Simulation summary

Ti2CN in I41/amd, F trapped at a vacancy of Ti by r²SCAN+rVV10 on rescaled r²SCAN geometries (remark: not checked against measurements; the lowest interstitial has a host atom off its site, which may take a high barrier to reach; in the undisturbed crystal it would dissolve less, bind to vacancies much more strongly and perhaps move faster) → log10 of the vacancies per host atom needed to trap half of the F (100 °C) -54.5, log10 of the vacancies per host atom needed to trap half of the F (400 °C) -30.3, log10 of the vacancies per host atom needed to trap half of the F (800 °C) -19.1